{"compound": "Ta at the Σ3(112)[1-10] symmetric tilt GB in fcc Rh", "system": "number of solute atoms per unit GB area = 1.41 nm⁻²", "method": "DFT (PBEsol)", "remark": "the same calculation in r2SCAN missed its lab check; the solute's site lies off the boundary plane", "impurity segregation energy at its preferred segregation site, relative to its preferred site in bulk rhodium (negative if bound) [eV]": 0.08}